DFT results

| Compound | Case | Theory | Remark | Result |
|---|---|---|---|---|
| CoCl2* + H* → CoCl* + HCl* step on the (110) surface of CoAl, Al/Co-terminated and precovered with 6.6 H per nm² | 0.91 nm² cell | harmonic transition-state theory on r2SCAN+rVV10//rev-vdW-DF2 | the same calculation in rev-vdW-DF2 missed its lab check on clean surfaces' barriers; the energy of spin polarization is rev-vdW-DF2's; only an estimate, as no saddle converged; the slab's lower magnetic state isn't used | 200 °C forward rate constant per site at unit coverages, log10(k/s⁻¹) -2.0; 300 °C forward rate constant per site at unit coverages, log10(k/s⁻¹) 0.7; 400 °C forward rate constant per site at unit coverages, log10(k/s⁻¹) 2.7; log10 of the site-normalized backward rate constant in s⁻¹ at unit coverages, 300 °C 11.5 |
| HfO2/Si(001) interface | O atom (bonded to 3 Hf at 2.10 to 2.20 Å; 2.5 Å from the defect's centre; 2.4 Å into the amorphous HfO2 from the interface) at a Si dangling bond (backed by three Si) with added OH (charge 0; 0.5 Å into the amorphous HfO2 from the interface) in a stack | PBEsol ΔSCF on HSE06 geometries | atoms' shifts narrowly missed their lab check; one small model of the interface | ΔBE(O 1s) vs. the interior mean of defect-free amorphous HfO2 0.22 eV; initial-state contribution to the O 1s core-level shift relative to the mean line position inside defect-free amorphous HfO2 0.26 eV; screening contribution to the O 1s binding-energy shift with respect to the average inside the a-HfO2 without the defect -0.04 eV |